VCrIr3Mn3 (P-6m2), -1% uniaxial strain along [11-20] | DFT-r2SCAN | V/N: 12 Å³ per atom
Cd8S7Se (P3m1) | DFT-PBEsol | V/N: 25 Å³ per atom